Computed values

[rev-vdW-DF2] bare Cu(100) substrate, ordered monolayer of the phosphonic acid C11H25O3P (R-PO(OH)2 → RPO3H* + ½ H2, R = undecyl), 3.94 molecules per nm², 1 per cell (remark: not checked against measurements): reaction energy per molecule relative to the uncoated surface and gas-phase molecules (negative = favorable) = -2.44 eV, energy change per unit area on reaction of the gas with the uncoated surface (negative if energy is released) = -9.6 eV/nm², substrate workfunction (WF) before SAM deposition = 4.84 eV
[BEEF-vdW on rev-vdW-DF2 geometries] bare Mo(110) substrate, ordered monolayer of the carboxylic acid C5H10O2 (R-COOH → RCOO* + ½ H2, R = butyl), 3.58 molecules per nm², 1 per cell (remark: not checked against measurements; a carboxylate has bent over, and binds through its carbon too): reaction energy per molecule relative to the uncoated surface and gas-phase molecules (negative = favorable) = -2.02 eV
[r2SCAN+rVV10 on rev-vdW-DF2 geometries] bare (101)-oriented anatase TiO2 substrate, ordered monolayer of the thiol C12H10S (R-SH → RS* + H*, R = biphenyl-4-yl, H* on a surface anion), 5.17 molecules per nm², 2 per cell (remark: not checked against measurements): reaction energy per molecule relative to the uncoated surface and gas-phase molecules (negative = favorable) = -1.02 eV
[rev-vdW-DF2] bare monoclinic HfO2(001), ordered monolayer of the alcohol C12H26O (R-OH → RO* + H*, R = dodecyl, H* on a surface anion), 2.53 molecules per nm², 2 per cell (remark: not checked against measurements; includes a rearrangement of the surface): reaction energy per molecule relative to the uncoated surface and gas-phase molecules (negative = favorable) = -3.05 eV, energy change per unit area on reaction of the gas with the uncoated surface (negative if energy is released) = -7.7 eV/nm²
[optB88-vdW on rev-vdW-DF2 geometries] bare Ru(0001), ordered monolayer of the phosphonic acid C11H26NO3P (R-PO(OH)2 → RPO3H* + ½ H2, R = 11-aminoundecyl), 4.54 molecules per nm², 2 per cell (remark: not checked against measurements): reaction energy per molecule relative to the uncoated surface and gas-phase molecules (negative = favorable) = -3.53 eV
[r2SCAN+rVV10 on rev-vdW-DF2 geometries] bare α-Al2O3(0001) slab, ordered monolayer of the carboxylic acid C12H22O2 (R-COOH → RCOO* + H*, R = undec-10-enyl, H* on a surface anion), 3.41 molecules per nm², 2 per cell (remark: not checked against measurements): reaction energy per molecule relative to the uncoated surface and gas-phase molecules (negative = favorable) = -3.17 eV
[optB88-vdW on rev-vdW-DF2 geometries] bare W(110) substrate, ordered monolayer of the phosphonic acid C11H25O3P (R-PO(OH)2 → RPO3H* + ½ H2, R = undecyl), 3.54 molecules per nm², 1 per cell (remark: not checked against measurements): reaction energy per molecule relative to the uncoated surface and gas-phase molecules (negative = favorable) = -3.96 eV
[BEEF-vdW on rev-vdW-DF2 geometries] bare Au(111), ordered monolayer of the phosphonic acid C8H19O3P (R-PO(OH)2 → RPO3* + H2, R = octyl), 4.58 molecules per nm², 1 per cell (remark: not checked against measurements; without the herringbone reconstruction): reaction energy per molecule relative to the uncoated surface and gas-phase molecules (negative = favorable) = 1.32 eV, substrate workfunction (WF) before SAM deposition = 5.34 eV
[rev-vdW-DF2] clean Cu2O(111), ordered monolayer of the carboxylic acid C13H23F3O2 (R-COOH → RCOO* + H*, R = 12,12,12-trifluorododecyl, H* on a surface anion), 3.23 molecules per nm², 1 per cell (remark: not checked against measurements; a non-stoichiometric surface may be more stable; protons moved, so the layer isn't quite the equation's product; includes a rearrangement of the surface): reaction energy per molecule relative to the uncoated surface and gas-phase molecules (negative = favorable) = -2.47 eV, energy change per unit area on reaction of the gas with the uncoated surface (negative if energy is released) = -8.0 eV/nm²